Simulation summary

One impact of a neutral 8 eV He atom on clean W(100) surface (θ = 0° from the surface normal, impact parameter b = 0.93 Å (W, top layer) and 1.44 Å (W, depth 1.5 Å), T_slab = 0 K, depth = 0 at the topmost host atom, negative above) was studied in r2SCAN molecular dynamics (remark: one trajectory, not a mean), where its depth of the projectile (at 0.7 fs) equals -3.37 Å, its depth of the projectile (at 4 fs) equals -2.72 Å, its depth of the projectile (at 7.3 fs) equals -2.07 Å, its depth of the projectile (at 10.7 fs) equals -1.42 Å, its depth of the projectile (at 14.7 fs) equals -0.84 Å and its depth of the projectile (at 15.4 fs) equals -0.78 Å.